Relaxed structures from a DFT study of SiH3 adsorbed on Si-terminated PtSi(011) (axes b < a < c) precovered with 10.1 F per nm²

They can include metastable forms and reference structures, such as a clean host or a free molecule. Learned potentials proposed many of the starting structures, and made any amorphous part.

A slab (F16H3Pt48Si49), relaxed in rev-vdW-DF2 with the first 48 atoms held:
116
Lattice="13.2958 0 0 -5.9615 11.8844 0 0 0 22.5" pbc="T T F"
Si 6.135 1.099 6
Si 12.101 1.52 6
Si 1.321 4.07 6
Si 7.286 4.491 6
Si -3.494 7.041 6
Si 2.472 7.462 6
Si 4.988 10.012 6
Si -2.342 10.433 6
Pt 3.877 0.831 6.859
Pt 8.06 2.352 6.859
Pt -0.938 3.802 6.859
Pt 3.245 5.323 6.859
Pt 7.544 6.773 6.859
Pt -1.569 8.294 6.859
Pt 2.729 9.744 6.859
Pt 6.912 11.265 6.859
Pt 10.164 0.376 7.21
Pt 1.167 1.826 7.21
Pt 5.35 3.347 7.21
Pt 9.648 4.797 7.21
Pt 0.535 6.318 7.21
Pt 4.834 7.768 7.21
Pt -4.279 9.289 7.21
Pt 0.019 10.739 7.21
Si 7.906 0.108 8.069
Si 10.422 2.658 8.069
Si 3.091 3.079 8.069
Si 5.607 5.629 8.069
Si -1.723 6.051 8.069
Si 0.793 8.601 8.069
Si 6.758 9.022 8.069
Si -4.021 11.572 8.069
Si 4.608 0.151 9.099
Si 7.124 2.701 9.099
Si -0.206 3.122 9.099
Si 2.31 5.672 9.099
Si 8.275 6.093 9.099
Si -2.505 8.643 9.099
Si 3.461 9.065 9.099
Si 5.977 11.615 9.099
Pt 0.567 0.984 9.958
Pt 4.866 2.433 9.958
Pt 9.049 3.955 9.958
Pt 0.051 5.405 9.958
Pt 4.234 6.926 9.958
Pt 8.533 8.376 9.958
Pt -0.58 9.897 9.958
Pt 3.719 11.347 9.958
Pt 6.917 0.461 10.184
Pt 2.141 3.421 10.224
Pt 6.394 4.925 10.178
Pt -2.692 6.415 10.265
Pt 1.507 7.949 10.338
Pt 5.821 9.356 10.261
Pt -3.241 10.862 10.298
Pt 11.135 1.987 10.354
Si 4.121 4.61 11.037
Si 2.901 1.268 11.133
Si 8.858 1.644 11.086
Si -1.96 4.3 11.114
Si 6.576 7.202 11.142
Si -0.809 7.766 11.127
Si 1.686 10.246 11.146
Si 7.82 10.546 11.056
Si -0.594 1.201 12.213
Si 3.094 7.14 12.215
Si 4.321 10.388 12.215
Si 5.417 1.638 12.312
Si 8.042 4.101 12.287
Si 0.617 4.521 12.261
Si 9.092 7.732 12.352
Pt 0.186 11.247 12.729
Pt 1.431 2.303 12.789
Pt 5.698 3.983 12.81
Pt 5.108 8.181 12.875
Pt 2.968 4.901 13.036
Pt 9.905 5.434 13.002
Pt 0.714 6.829 12.981
Pt 6.673 10.838 13.034
Pt 10.323 0.798 13.053
Pt 7.722 1.896 13.056
Pt -1.338 3.38 13.222
Pt -1.906 7.931 13.171
Pt 7.281 6.405 13.263
Pt 2.339 9.335 13.276
Pt -3.891 9.925 13.327
Pt 3.594 0.469 13.353
Si 1.235 0.237 14.009
Si 4.961 5.987 13.988
Si -1.482 10.153 13.968
Si -1.182 5.703 14.051
Si 3.022 11.258 14.512
Si 10.992 2.094 14.981
Si 1.517 7.906 14.997
Si 8.678 5.133 15.067
H 7.532 6.317 15.05
H 7.853 3.91 15.229
F 7.889 0.168 15.393
Si 4.076 1.581 15.386
F 3.29 2.977 15.507
Si -4.421 9.209 15.489
F 0.915 0.511 15.551
F 5.623 1.962 15.563
F 4.928 5.931 15.587
F -1.318 10.076 15.565
F 4.031 10.726 15.649
F -1.051 5.691 15.653
F 7.317 8.912 15.689
F 2.534 6.978 15.806
F 9.844 2.736 15.901
F -3.648 7.854 15.851
F 11.791 1.221 16.041
F 0.456 8.303 16.107
H 9.426 5.494 16.294
F -4.01 10.213 16.64
F 3.685 0.752 16.679

A slab (F16H3Pt48Si49), relaxed in rev-vdW-DF2 with the first 48 atoms held:
116
Lattice="13.2958 0 0 -5.9615 11.8844 0 0 0 22.5" pbc="T T F"
Si 6.135 1.099 6
Si 12.101 1.52 6
Si 1.321 4.07 6
Si 7.286 4.491 6
Si -3.494 7.041 6
Si 2.472 7.462 6
Si 4.988 10.012 6
Si -2.342 10.433 6
Pt 3.877 0.831 6.859
Pt 8.06 2.352 6.859
Pt -0.938 3.802 6.859
Pt 3.245 5.323 6.859
Pt 7.544 6.773 6.859
Pt -1.569 8.294 6.859
Pt 2.729 9.744 6.859
Pt 6.912 11.265 6.859
Pt 10.164 0.376 7.21
Pt 1.167 1.826 7.21
Pt 5.35 3.347 7.21
Pt 9.648 4.797 7.21
Pt 0.535 6.318 7.21
Pt 4.834 7.768 7.21
Pt -4.279 9.289 7.21
Pt 0.019 10.739 7.21
Si 7.906 0.108 8.069
Si 10.422 2.658 8.069
Si 3.091 3.079 8.069
Si 5.607 5.629 8.069
Si -1.723 6.051 8.069
Si 0.793 8.601 8.069
Si 6.758 9.022 8.069
Si -4.021 11.572 8.069
Si 4.608 0.151 9.099
Si 7.124 2.701 9.099
Si -0.206 3.122 9.099
Si 2.31 5.672 9.099
Si 8.275 6.093 9.099
Si -2.505 8.643 9.099
Si 3.461 9.065 9.099
Si 5.977 11.615 9.099
Pt 0.567 0.984 9.958
Pt 4.866 2.433 9.958
Pt 9.049 3.955 9.958
Pt 0.051 5.405 9.958
Pt 4.234 6.926 9.958
Pt 8.533 8.376 9.958
Pt -0.58 9.897 9.958
Pt 3.719 11.347 9.958
Pt 6.938 0.434 10.2
Pt 2.107 3.436 10.173
Pt -2.682 6.389 10.243
Pt 6.359 4.901 10.258
Pt 5.813 9.371 10.266
Pt -3.242 10.861 10.291
Pt 11.13 1.998 10.368
Pt 1.514 7.908 10.359
Si 4.065 4.607 11.003
Si 2.875 1.29 11.075
Si 8.864 1.65 11.111
Si 6.558 7.216 11.137
Si -0.763 7.674 11.101
Si 1.724 10.208 11.126
Si 7.828 10.541 11.077
Si -1.818 4.314 11.163
Si 5.562 1.48 12.133
Si -0.599 1.242 12.217
Si 7.911 4.152 12.207
Si 3.076 7.136 12.207
Si 4.332 10.419 12.207
Si 9.041 7.753 12.359
Pt 0.187 11.137 12.718
Pt 1.411 2.359 12.779
Pt 5.545 3.827 12.919
Pt 9.826 5.431 12.915
Pt 5.082 8.202 12.87
Pt 2.922 4.925 13.028
Pt 10.316 0.812 13.087
Pt 7.745 1.986 13.091
Pt 0.684 6.647 13.082
Pt -1.917 7.941 13.106
Pt 6.682 10.891 13.052
Pt 3.633 0.46 13.208
Pt -1.368 3.378 13.336
Pt 7.205 6.38 13.269
Pt 2.357 9.32 13.259
Pt -3.893 9.954 13.32
Si 1.282 0.297 13.981
Si 0.788 4.304 14.017
Si 4.895 6.011 13.975
Si -1.505 10.141 13.996
Si -1.386 5.765 14.072
Si 4.475 2.344 14.486
Si 3.017 11.239 14.508
Si 8.646 5.094 15.007
H 7.44 6.223 15.046
Si 1.463 7.92 14.964
Si 11.007 2.051 15.063
H 7.891 3.827 15.173
F 7.875 0.154 15.367
F 1.039 0.597 15.53
F 5.606 1.786 15.485
F 3.389 2.931 15.505
Si -4.508 9.245 15.467
F 0.894 4.297 15.62
F 4.802 5.94 15.57
F 7.211 9.008 15.614
F -1.418 10.165 15.598
F -1.433 5.903 15.672
F 4.011 10.7 15.653
F -3.809 7.853 15.836
F 2.465 7.078 15.877
F 9.859 2.661 16.005
F 0.322 8.328 15.993
F 11.832 1.153 16.084
H 9.392 5.473 16.227
F -4.098 10.219 16.646

A slab (F16Pt48Si48), relaxed in rev-vdW-DF2 with the first 48 atoms held:
112
Lattice="13.2958 0 0 -5.9615 11.8844 0 0 0 22.5" pbc="T T F"
Si 6.135 1.099 6
Si 12.101 1.52 6
Si 1.321 4.07 6
Si 7.286 4.491 6
Si -3.494 7.041 6
Si 2.472 7.462 6
Si 4.988 10.012 6
Si -2.342 10.433 6
Pt 3.877 0.831 6.859
Pt 8.06 2.352 6.859
Pt -0.938 3.802 6.859
Pt 3.245 5.323 6.859
Pt 7.544 6.773 6.859
Pt -1.569 8.294 6.859
Pt 2.729 9.744 6.859
Pt 6.912 11.265 6.859
Pt 10.164 0.376 7.21
Pt 1.167 1.826 7.21
Pt 5.35 3.347 7.21
Pt 9.648 4.797 7.21
Pt 0.535 6.318 7.21
Pt 4.834 7.768 7.21
Pt -4.279 9.289 7.21
Pt 0.019 10.739 7.21
Si 7.906 0.108 8.069
Si 10.422 2.658 8.069
Si 3.091 3.079 8.069
Si 5.607 5.629 8.069
Si -1.723 6.051 8.069
Si 0.793 8.601 8.069
Si 6.758 9.022 8.069
Si -4.021 11.572 8.069
Si 4.608 0.151 9.099
Si 7.124 2.701 9.099
Si -0.206 3.122 9.099
Si 2.31 5.672 9.099
Si 8.275 6.093 9.099
Si -2.505 8.643 9.099
Si 3.461 9.065 9.099
Si 5.977 11.615 9.099
Pt 0.567 0.984 9.958
Pt 4.866 2.433 9.958
Pt 9.049 3.955 9.958
Pt 0.051 5.405 9.958
Pt 4.234 6.926 9.958
Pt 8.533 8.376 9.958
Pt -0.58 9.897 9.958
Pt 3.719 11.347 9.958
Pt -2.675 6.412 10.149
Pt 6.933 0.435 10.199
Pt 2.108 3.433 10.183
Pt 6.363 4.9 10.246
Pt 5.798 9.38 10.249
Pt -3.243 10.864 10.286
Pt 11.136 1.995 10.37
Pt 1.521 7.91 10.369
Si 4.084 4.584 11.034
Si 2.859 1.295 11.09
Si 8.864 1.66 11.094
Si -1.835 4.315 11.114
Si 6.543 7.23 11.082
Si -0.764 7.667 11.084
Si 1.708 10.215 11.141
Si 7.824 10.539 11.064
Si 5.481 1.486 12.145
Si 12.686 1.209 12.225
Si 3.074 7.119 12.226
Si 4.307 10.404 12.199
Si 7.983 4.079 12.44
Si 9.005 7.7 12.382
Pt 9.909 5.433 12.692
Pt 0.128 11.133 12.711
Pt 1.38 2.336 12.823
Pt 5.102 8.18 12.833
Pt 5.571 3.788 13.003
Pt 6.663 10.849 13.036
Pt 10.315 0.797 13.08
Pt 7.71 1.861 13.071
Pt 2.948 4.915 13.058
Pt 7.202 6.247 13.081
Pt 0.665 6.632 13.094
Pt -1.924 7.963 13.083
Pt 3.556 0.432 13.231
Pt -1.348 3.372 13.28
Pt 2.338 9.303 13.26
Pt -3.949 9.892 13.331
Si 1.223 0.253 14.02
Si 0.779 4.323 14.012
Si -1.46 5.754 14.023
Si 4.966 6 13.984
Si -1.561 10.157 14.035
Si 4.444 2.294 14.521
Si 3.049 11.202 14.516
Si 10.676 2.292 14.958
Si 1.447 7.901 14.969
F 7.916 0.097 15.403
Si 8.547 9.044 15.373
F 5.555 1.69 15.51
F 3.368 2.909 15.534
F 6.952 9.171 15.497
F 0.86 0.478 15.562
F 9.414 3.034 15.602
F 0.835 4.324 15.617
F -1.622 5.894 15.61
F 4.881 6.018 15.578
F 8.876 7.499 15.614
F -1.436 10.162 15.63
F 4.081 10.661 15.622
F 2.461 7.062 15.871
F 0.306 8.302 16
F 11.392 1.6 16.2
F -4.14 9.824 16.609
